S adatom on Ir(100)
functional: r²SCAN+rVV10
remark: this method missed its lab check on barriers
hopping diffusion barrier in the easiest direction: 0.951 eV

individual gold atom adsorbed on the (110) surface of tungsten under an equibiaxial compressive strain of 1.5%
functional: RPBE
remark: not checked against measurements
hopping diffusion barrier in the easiest direction: 0.188 eV

a single Ag adatom on Ni(111) under 1.5% of biaxial compression
functional: r²SCAN+rVV10
remark: not checked against measurements
hopping diffusion barrier in the easiest direction: 0.049 eV

a single S adatom on bare RuAl(110)
functional: RPBE
remark: the same calculation in r2SCAN+rVV10 missed its lab check on barriers
hopping diffusion barrier in the easiest direction: 0.680 eV

single W adatom on Ta(110) with Mn in a quarter of its top layer
functional: RPBE
remark: not checked against measurements; the clean slab's structure differs between functionals; the added element's arrangement is assumed
hopping diffusion barrier in the easiest direction: 1.527 eV
barrier for exchange with a surface atom: 0.404 eV

single Cu adatom on monolayer h-BN under 3% of biaxial tension
functional: HSE06//r²SCAN+rVV10
remark: the same calculation in r2SCAN+rVV10 missed its lab check on barriers
hopping diffusion barrier in the easiest direction: 0.078 eV

Zn/MgO(100) (single adatom, bare surface)
functional: rev-vdW-DF2
remark: the same calculation in r2SCAN+rVV10 missed its lab check on barriers
hopping diffusion barrier in the easiest direction: 0.007 eV

single Co adatom on Cu(100) with Ru in a quarter of its top layer
functional: RPBE
remark: not checked against measurements; a lower route may have been missed; the slab's magnetism may be an artefact; the added element's arrangement is assumed
hopping diffusion barrier in the easiest direction: 1.005 eV
barrier for exchange with a surface atom: 0.687 eV

single Cl atom adsorbed on the pristine β-Si₃N₄(0001) surface
functional: rev-vdW-DF2
remark: the same calculation in r2SCAN+rVV10 missed its lab check on barriers; the search for paths was incomplete; the adatom is metastable, as it's lower once it enters or rearranges the surface; it may sink or react before it hops; the surface is metastable, as it has a lower form
hopping diffusion barrier in the easiest direction: 1.893 eV

a single Y adatom on TiN(111), with a full layer of O in the places of the next N
functional: r²SCAN+rVV10
remark: this method missed its lab check on barriers; an idealized termination
hopping diffusion barrier in the easiest direction: 0.883 eV

single Co adatom on Mo(110) with Pb in a quarter of its top layer
functional: DFT (PBEsol)
remark: not checked against measurements; the adatom is metastable, as it's lower once it enters or rearranges the surface; the added element's arrangement is assumed
hopping diffusion barrier in the easiest direction: 1.175 eV
barrier for exchange with a surface atom: 1.091 eV

a single In adatom on bare monoclinic ZrO2(-111)
functional: rev-vdW-DF2
remark: the same calculation in r2SCAN+rVV10 missed its lab check on barriers
hopping diffusion barrier in the easiest direction: 0.316 eV
hopping diffusion barrier in the second easiest direction: 0.386 eV

isolated Mn adatom on a 1T-PtSe₂ monolayer
functional: rev-vdW-DF2
remark: the same calculation in r2SCAN+rVV10 missed its lab check on barriers; the adatom is metastable, as it's lower once it enters or rearranges the surface; it may sink or react before it hops
hopping diffusion barrier in the easiest direction: 0.310 eV

S adatom on Al(100)
functional: DFT (PBEsol)
remark: the same calculation in r2SCAN+rVV10 missed its lab check on barriers
hopping diffusion barrier in the easiest direction: 0.228 eV

Re adatom on Fe(100)
functional: r²SCAN+rVV10
remark: this method missed its lab check on barriers
hopping diffusion barrier in the easiest direction: 1.007 eV
barrier for exchange with a surface atom: 0.818 eV

individual Au adatom on Ag(111) at +3% (tensile) in-plane biaxial strain
functional: r²SCAN+rVV10
remark: not checked against measurements
hopping diffusion barrier in the easiest direction: 0.087 eV

B adatom on Ti(0001)
functional: DFT (PBEsol)
remark: the same calculation in r2SCAN+rVV10 missed its lab check on barriers; the adatom is metastable, as it's lower once it enters or rearranges the surface; the program warned about an electronic state
hopping diffusion barrier in the easiest direction: 0.181 eV

Na adatom on Hf(0001)
functional: r²SCAN+rVV10
remark: this method missed its lab check on barriers; the program warned about an electronic state; the slab's magnetism may be an artefact
hopping diffusion barrier in the easiest direction: 0.027 eV

individual Ir adatom on Au(111) at +3% (tensile) in-plane biaxial strain
functional: RPBE
remark: not checked against measurements; the adatom is metastable, as it's lower once it enters or rearranges the surface; functionals disagree on its spin
hopping diffusion barrier in the easiest direction: 0.156 eV
barrier for exchange with a surface atom: 0.001 eV

a single Bi adatom on Ru(10-10)
functional: RPBE
remark: the same calculation in r2SCAN+rVV10 missed its lab check on barriers; the program warned about an electronic state; the slab's magnetism may be an artefact
hopping diffusion barrier in the easiest direction: 0.270 eV
hopping diffusion barrier in the second easiest direction: 0.934 eV